surface-fluorinated rutile-type SnO2(110) with an areal F density of 9.3 nm⁻², reaction Sn(OCH3)2* + F* + Si(CH3)3(OCH3)(g) → Sn(OCH3)3* + SiF(CH3)3(g) at a top Sn atom (originally bonded to 5 O and 1 F), lateral cell area of 1.29 nm² | r2SCAN+rVV10 (remark: not checked against measurements; a state may be metastable; sensitive to the slab's thickness; the last uptake includes an O atom's return to its site) | reaction energy of ligand uptake: 0.77 eV
CuCl(110) surface, reaction Cu* + Cl* + Hhfac(g) → Cu(hfac)* + HCl(g) at a top Cu atom (originally bonded to 3 Cl), lateral cell area of 1.60 nm² | HSE06-D3(BJ)//r2SCAN+rVV10 (remark: not checked against measurements; the whole slab distorted, so it may not be the real surface) | reaction energy of ligand uptake: 1.02 eV
BaF2(111) surface, reaction Ba* + pyridine(g) → Ba(py)* (py = pyridine) at a top Ba atom (originally bonded to 7 F), lateral cell area of 1.48 nm² | rev-vdW-DF2//r2SCAN+rVV10 (remark: not checked against measurements) | reaction energy of ligand uptake: -0.46 eV
AlF3 in amorphous form, reaction Al(py)* + pyridine(g) → Al(py)2* (py = pyridine) at a top Al atom (originally bonded to 5 F), lateral cell area of 1.39 nm² | r2SCAN+rVV10 (remark: not checked against measurements; a state may be metastable; one site of one small amorphous model) | reaction energy of ligand uptake: -1.68 eV
fivefold site of GaF3(01-12), reaction Ga(CF3COO)* + F* + CF3COOH(g) → Ga(CF3COO)2* + HF(g) at a top Ga atom (originally bonded to 5 F), lateral cell area of 2.01 nm² | HSE06-D3(BJ)//r2SCAN+rVV10 (remark: not checked against measurements; a state may be metastable) | reaction energy of ligand uptake: 0.11 eV
fivefold site of CrF3(01-12), reaction Cr(acac)* + F* + Sn(acac)2(g) → Cr(acac)2* + SnF(acac)(g) at a top Cr atom (originally bonded to 5 F), lateral cell area of 1.27 nm² | rev-vdW-DF2//r2SCAN+rVV10 (remark: not checked against measurements; a state may be metastable; crowded by its periodic images; its electronic state is in doubt) | reaction energy of ligand uptake: -0.55 eV
MnCl2(10-14) surface, reaction Mn* + PF3(g) → Mn(PF3)* at a top Mn atom (originally bonded to 5 Cl), lateral cell area of 1.58 nm² | rev-vdW-DF2//r2SCAN+rVV10 (remark: not checked against measurements) | reaction energy of ligand uptake: -0.32 eV
β-ZrF4(100), reaction Zr(CH3COO)2* + F* + CH3COOH(g) → Zr(CH3COO)3* + HF(g) at a top Zr atom (originally bonded to 6 F), 1.54 nm² cell | rev-vdW-DF2//r2SCAN+rVV10 (remark: not checked against measurements) | reaction energy of ligand uptake: -0.19 eV
fluorinated monoclinic HfO2(-111), with 18.3 F per nm², reaction Hf(acnac)* + F* + Hacnac(g) → Hf(acnac)2* + HF(g) (acnac = 4-iminopent-2-en-2-olate) at a top Hf atom (originally bonded to 6 F; already out on the surface, 6.3 Å from its lattice site), in a rebuilt form of the surface, 1.31 nm² cell | HSE06-D3(BJ)//r2SCAN+rVV10 (remark: not checked against measurements; the surface has many rebuilt forms, and lower ones may exist; the surface is metastable, as it has a lower form) | reaction energy of ligand uptake: -0.96 eV
Cr2O3 (01-12) surface, no adsorbates, reaction Cr(HCOO)* + HCOOH(g) → Cr(HCOO)2* + H* (on O) at a top Cr atom (originally bonded to 5 O), lateral cell area of 1.32 nm² | rev-vdW-DF2//r2SCAN+rVV10 (remark: not checked against measurements; a state may be metastable) | reaction energy of ligand uptake: -1.58 eV
AlN (0001) slab carrying 0.75 F per top Al, reaction Al* + F* + HCOOH(g) → Al(HCOO)* + HF(g) at a top Al atom (originally bonded to 3 N and 3 F), lateral cell area of 1.33 nm² | HSE06-D3(BJ)//r2SCAN+rVV10 (remark: not checked against measurements; the polar slab has an unscreened field) | reaction energy of ligand uptake: -1.69 eV
fivefold site of ScF3(100), reaction Sc* + en(g) → Sc(en)* (en = ethylenediamine) at a top Sc atom (originally bonded to 5 F), lateral cell area of 1.62 nm² | r2SCAN+rVV10 (remark: not checked against measurements; includes a rearrangement of the surface) | reaction energy of ligand uptake: -2.58 eV
fluorine-passivated α-Al2O3(0001) with 10.2 fluorine atoms per nm², reaction Al* + N2H4(g) → Al(N2H4)* at a top Al atom (originally bonded to 3 F and 3 O), for a reconstructed variant of the surface, lateral cell area 1.37 nm² | rev-vdW-DF2//r2SCAN+rVV10 (remark: not checked against measurements; the surface has many rebuilt forms, and lower ones may exist) | reaction energy of ligand uptake: -2.48 eV
adsorbate-free anatase TiO2(101), reaction Ti(CF3COO)2* + CF3COOH(g) → Ti(CF3COO)3* + H* (on O) at a top Ti atom (originally bonded to 5 O), lateral cell area of 1.55 nm² | ωB97M-V//r2SCAN+rVV10 (remark: not checked against measurements; a state may be metastable) | reaction energy of ligand uptake: -1.16 eV
pristine β-Ga2O3(010), reaction GaCl3* + TMEDA(g) → GaCl3(TMEDA)* (TMEDA = tetramethylethylenediamine) at a top Ga atom (originally bonded to 3 O), lateral cell area of 1.37 nm² | rev-vdW-DF2//r2SCAN+rVV10 (remark: not checked against measurements; a state may be metastable; the surface is metastable, as it has a lower form) | reaction energy of ligand uptake: -1.34 eV
CdF2(111) surface, reaction Cd* + F* + H(Me2amd)(g) → Cd(Me2amd)* + HF(g) (Me2amd = N,N'-dimethylacetamidinate) at a top Cd atom (originally bonded to 7 F), lateral cell area of 1.50 nm² | RPBE//r2SCAN+rVV10 (remark: not checked against measurements; a state may be metastable) | reaction energy of ligand uptake: 1.08 eV
LaCl3(10-10) surface, reaction La* + dmpe(g) → La(dmpe)* (dmpe = 1,2-bis(dimethylphosphino)ethane) at a top La atom (originally bonded to 8 Cl), lateral cell area of 1.96 nm² | RPBE//r2SCAN+rVV10 (remark: not checked against measurements) | reaction energy of ligand uptake: -0.44 eV
ZnF2(110) with one added ZnF2 unit, reaction Zn* + F* + Si(CH3)3(OCH3)(g) → Zn(OCH3)* + SiF(CH3)3(g) at the added Zn atom (originally bonded to 5 F), 1.65 nm² cell | r2SCAN+rVV10 (remark: not checked against measurements) | reaction energy of ligand uptake: -0.46 eV
(-111) surface of β-ZrF4, reaction Zr(HCOO)2* + F* + HCOOH(g) → Zr(HCOO)3* + HF(g) at a top Zr atom (originally bonded to 6 F), lateral cell area of 1.80 nm² | ωB97M-V//r2SCAN+rVV10 (remark: not checked against measurements) | reaction energy of ligand uptake: -0.15 eV
Cl-covered monoclinic HfO2(-111), 9.2 Cl atoms/nm², reaction Hf(NH2)2* + Cl* + NH3(g) → Hf(NH2)3* + HCl(g) at a top Hf atom (originally bonded to 4 O and 3 Cl), lateral cell area of 1.31 nm² | r2SCAN+rVV10 (remark: not checked against measurements; includes the strain of a crowded layer; may include a rearrangement of the surface) | reaction energy of ligand uptake: 0.30 eV
(100) crystal face of the δ form of ZnCl2, reaction Zn(tfac)* + Cl* + Htfac(g) → Zn(tfac)2* + HCl(g) (tfac = trifluoroacetylacetonate) at a top Zn atom (originally bonded to 4 Cl), lateral cell area of 1.82 nm² | rev-vdW-DF2//r2SCAN+rVV10 (remark: not checked against measurements; a state may be metastable) | reaction energy of ligand uptake: 0.60 eV
clean Y2O3(111) surface of the bixbyite phase, reaction YCl3* + CH3CN(g) → YCl3(CH3CN)* at a top Y atom (originally bonded to 5 O), lateral cell area of 1.94 nm² | ωB97M-V//r2SCAN+rVV10 (remark: not checked against measurements; a state may be metastable) | reaction energy of ligand uptake: -0.16 eV
α-PdCl2(110) slab, reaction Pd* + NMe3(g) → Pd(NMe3)* at a top Pd atom (originally bonded to 4 Cl), lateral cell area of 1.55 nm² | rev-vdW-DF2//r2SCAN+rVV10 (remark: not checked against measurements; a state may be metastable) | reaction energy of ligand uptake: -0.47 eV
HfF4(-111) surface, reaction Hf* + F* + HNMe2(g) → Hf(NMe2)* + HF(g) at a top Hf atom (originally bonded to 6 F), lateral cell area of 1.78 nm² | ωB97M-V//r2SCAN+rVV10 (remark: not checked against measurements) | reaction energy of ligand uptake: 0.74 eV